When an O atom (bonded to 2 Ga and 1 Zn at 1.84 to 1.95 Å) in a-InGaZnO4 obtained at a quenching rate of 3 K ps⁻¹ (defect-free, melt-quenched sample 5) is calculated with HSE06 on r²SCAN geometries (remark: such values missed their lab check; a learned potential made the glass), the quadrupole coupling C_Q of ¹⁷O is 6.01 MHz. When an O atom (bonded to 1 In and 2 Ga; 2.94 Å from the defect) at an O vacancy holding two H (charge +2; as one H on metal and a hydroxyl; the missing O was bonded to 1 In and 2 Ga; nearest metals Ga at 1.8 Å, In at 2.1 Å, Ga at 2.2 Å, In at 3.3 Å and Ga at 3.6 Å) in amorphous In-Ga oxide (In:Ga = 1:2) is calculated with LAK on r²SCAN geometries (remark: such values missed their lab check; a learned potential made the glass; the structure isn't a minimum in HSE06), the quadrupole coupling C_Q of ¹⁷O is 4.17 MHz. We ran DFT-r2SCAN on an O atom (bonded to 2 In and 1 Ga at 1.85 to 2.11 Å) in a-InGaZnO (In:Ga:Zn = 3:1:2) (defect-free, melt-quenched sample 3) (remark: such values missed their lab check; a learned potential made the glass) and found that its quadrupole coupling C_Q of ¹⁷O is 5.10 MHz and its field-gradient asymmetry η is 0.16. When an O atom (bonded to 4 Zn at 1.90 to 2.03 Å) in amorphous In-Ga-Zn oxide (In:Ga:Zn = 1:3:6) (defect-free, quenched sample 4) is calculated with r²SCAN with semicore states (remark: such values missed their lab check; a learned potential made the glass), the quadrupole coupling C_Q of ¹⁷O is -2.45 MHz. When an O atom (bonded to 2 In and 1 Ga; 3.03 Å from the defect) at an O vacancy holding one H (charge -1; as H on metal; the missing O was bonded to 3 In and 1 Zn; nearest metals In at 1.7 Å, In at 2.0 Å, In at 2.3 Å, In at 3.5 Å and In at 3.9 Å) in a-InGaZnO (In:Ga:Zn = 10:1:1) is calculated with HSE06 on r²SCAN geometries (remark: such values missed their lab check; a learned potential made the glass; it may ionize in a larger cell; metals trap two of the electrons, and in HSE06 such forms are almost never as stable as charge +1), the quadrupole coupling C_Q of ¹⁷O is 4.52 MHz. When an O atom (bonded to 4 Zn; 3.76 Å from the defect) at interstitial H (charge +1; as a hydroxyl; nearest metals Zn at 2.5 Å, Zn at 2.5 Å, Zn at 2.6 Å, Zn at 2.7 Å and Ga at 3.2 Å) in a-InGaZnO (In:Ga:Zn = 1:1:4) is calculated with LAK on r²SCAN geometries (remark: such values missed their lab check; a learned potential made the glass), the quadrupole coupling C_Q of ¹⁷O is 1.95 MHz. We ran LAK on r²SCAN geometries on an O atom (bonded to 3 Ga; 3.61 Å from the defect) at an O vacancy holding one H (charge -1; as H on metal; the missing O was bonded to 3 Ga; nearest metals Ga at 1.3 Å, Ga at 1.8 Å, Ga at 2.5 Å, Ga at 3.0 Å and Ga at 3.1 Å) in amorphous Ga2O3 (remark: such values missed their lab check; a learned potential made the glass; metals trap two of the electrons, and in HSE06 such forms are almost never as stable as charge +1) and found that its quadrupole coupling C_Q of ¹⁷O is 5.61 MHz. We ran HSE06 on r²SCAN geometries on an O atom (bonded to 1 In, 1 Ga and 1 Zn; 2.77 Å from the defect) at an O vacancy (charge 0; the missing O was bonded to 3 In and 1 Ga; nearest metals In at 1.8 Å, Ga at 1.9 Å, In at 2.6 Å, In at 3.4 Å and In at 3.6 Å) in amorphous In-Ga-Zn oxide (In:Ga:Zn = 2:1:1) (remark: such values missed their lab check; a learned potential made the glass) and found that its quadrupole coupling C_Q of ¹⁷O is 5.05 MHz. We ran HSE06 on r²SCAN geometries on an O atom (of a hydroxyl; neighbours In at 2.12 Å (which has 6 O), Zn at 2.15 Å (5 O), In at 2.34 Å (6 O); H at 1.005 Å; 1.0 Å from the defect) at interstitial H (charge +1; as a hydroxyl; nearest metals In at 2.5 Å, In at 2.7 Å, In at 2.8 Å, Zn at 2.8 Å and In at 2.9 Å) in a-InGaZnO (In:Ga:Zn = 2:1:2) (remark: such values missed their lab check; a learned potential made the glass; includes a lasting rearrangement of the glass) and found that its quadrupole coupling C_Q of ¹⁷O is -4.02 MHz and its field-gradient asymmetry η is 0.86. When an O atom (bonded to 3 In; 3.59 Å from the defect) at interstitial H (charge +1; as a hydroxyl; nearest metals In at 2.6 Å, Zn at 2.6 Å, In at 2.7 Å, In at 3.1 Å and In at 3.2 Å) in amorphous indium-zinc oxide (2:1 In:Zn) is calculated with DFT-r2SCAN (remark: such values missed their lab check; a learned potential made the glass; includes a lasting rearrangement of the glass), the quadrupole coupling C_Q of ¹⁷O is 4.05 MHz and the field-gradient asymmetry η is 0.08. We ran LAK on r²SCAN geometries on an O atom (of a hydroxyl; neighbours In at 2.07 Å (which has 5 O), In at 2.14 Å (6 O); H at 0.976 Å; 0.98 Å from the defect) at interstitial H (charge +1; as a hydroxyl; nearest metals In at 2.6 Å, Ga at 2.6 Å, In at 2.8 Å, In at 3.1 Å and In at 3.1 Å) in a-InGaZnO (In:Ga:Zn = 3:2:1) (remark: such values missed their lab check; a learned potential made the glass; includes a lasting rearrangement of the glass; the sign means little, as η is near 1) and found that its quadrupole coupling C_Q of ¹⁷O is -6.16 MHz and its field-gradient asymmetry η is 0.88. When an O atom (bonded to 1 Ga and 3 Zn; 2.93 Å from the defect) at an O vacancy (charge +2; the missing O was bonded to 1 Ga and 2 Zn; nearest metals Zn at 2.3 Å, Zn at 2.6 Å, Zn at 2.7 Å, Zn at 2.7 Å and Ga at 3.1 Å) in amorphous gallium-zinc oxide (1:5 Ga:Zn) is calculated with HSE06 on r²SCAN geometries (remark: such values missed their lab check; a learned potential made the glass; includes a lasting rearrangement of the glass), the quadrupole coupling C_Q of ¹⁷O is -3.04 MHz. When an O atom (bonded to 2 Ga and 1 Zn; 3.09 Å from the defect) at an O vacancy (charge 0; the missing O was bonded to 1 Ga and 3 Zn; nearest metals Zn at 1.5 Å, Ga at 1.7 Å, Zn at 1.8 Å, Zn at 2.5 Å and Ga at 3.3 Å) in amorphous gallium-zinc oxide (1:1 Ga:Zn) is calculated with LAK on r²SCAN geometries (remark: such values missed their lab check; a learned potential made the glass), the quadrupole coupling C_Q of ¹⁷O is -4.07 MHz. We ran LAK on r²SCAN geometries on an O atom (bonded to 2 Ga and 1 Zn; 2.99 Å from the defect) at an O vacancy holding one H (charge +1; as H on metal; the missing O was bonded to 2 Ga and 1 Zn; nearest metals Ga at 1.8 Å, Ga at 2.1 Å, Ga at 3.2 Å, Zn at 3.4 Å and Zn at 3.4 Å) in a-InGaZnO (In:Ga:Zn = 1:1:2) (remark: such values missed their lab check; a learned potential made the glass; includes a lasting rearrangement of the glass) and found that its quadrupole coupling C_Q of ¹⁷O is 4.68 MHz. When an O atom (bonded to 2 In, 1 Ga and 1 Zn at 1.93 to 2.24 Å) in amorphous In-Ga-Zn oxide (In:Ga:Zn = 2:2:1) (defect-free, quenched sample 6) is calculated with r²SCAN with semicore states (remark: such values missed their lab check; a learned potential made the glass), the quadrupole coupling C_Q of ¹⁷O is -2.83 MHz. When an O atom (bonded to 2 In and 1 Ga; 2.95 Å from the defect) at an O vacancy (charge +2; the missing O was bonded to 3 In and 1 Ga; nearest metals Ga at 2.1 Å, In at 2.5 Å, In at 2.5 Å, In at 2.7 Å and In at 3.3 Å) in amorphous In-Ga-Zn oxide (In:Ga:Zn = 3:1:1) is calculated with LAK on r²SCAN geometries (remark: such values missed their lab check; a learned potential made the glass), the quadrupole coupling C_Q of ¹⁷O is 6.27 MHz. When an O atom (bonded to 4 Zn; to 3 Zn without the defect; 3.12 Å from the defect) at interstitial H (charge +1; as a hydroxyl; nearest metals Zn at 2.3 Å, In at 2.5 Å, Zn at 2.7 Å, Zn at 2.7 Å and Zn at 2.8 Å) in amorphous indium-zinc oxide (1:3 In:Zn) is calculated with DFT-r2SCAN (remark: such values missed their lab check; a learned potential made the glass; includes a lasting rearrangement of the glass), the quadrupole coupling C_Q of ¹⁷O is -1.90 MHz and the field-gradient asymmetry η is 0.74. We ran LAK on r²SCAN geometries on an O atom (bonded to 2 In, 1 Ga and 1 Zn; 3.17 Å from the defect) at an O vacancy (charge 0; the missing O was bonded to 1 In, 1 Ga and 2 Zn; nearest metals Ga at 1.7 Å, Zn at 1.9 Å, Zn at 2.0 Å, In at 2.9 Å and Ga at 3.2 Å) in amorphous In-Ga-Zn oxide (In:Ga:Zn = 4:2:3) (remark: such values missed their lab check; a learned potential made the glass) and found that its quadrupole coupling C_Q of ¹⁷O is -3.90 MHz. When an O atom (neighbours Ga at 1.83 Å (which has 4 O), Ga at 1.92 Å (4 O), In at 2.12 Å (5 O); 3.94 Å from the defect) at an O vacancy (charge +2; the missing O was bonded to 1 In and 2 Ga; nearest metals Ga at 1.7 Å, Ga at 1.8 Å, In at 2.1 Å, Ga at 3.0 Å and Ga at 3.2 Å) in amorphous indium-gallium oxide (1:1 In:Ga) is calculated with LAK on r²SCAN geometries (remark: such values missed their lab check; a learned potential made the glass), the quadrupole coupling C_Q of ¹⁷O is 4.99 MHz and the field-gradient asymmetry η is 0.45.